formula, symmetry, method, ΔE(VB1–VB2) [eV]
C4H9NO, P2_1/c, r²SCAN+rVV10, 0.00
Zr2TiO6, P4_2/mnm, r2SCAN meta-GGA, 0.26
Y3Si3O10F, P2_1/c, r2SCAN meta-GGA, 0.00
C18H16N4O, C2/c, r²SCAN+rVV10, 0.00
SrZnF4, Cmc2_1, r2SCAN meta-GGA, 0.00
CsAu3S2, P-3m1, r²SCAN+rVV10, 0.00
K4Tl3ScO8, R-3m, r2SCAN meta-GGA, 0.04
Na2CdSnSe4, I-4, r²SCAN+rVV10, 0.34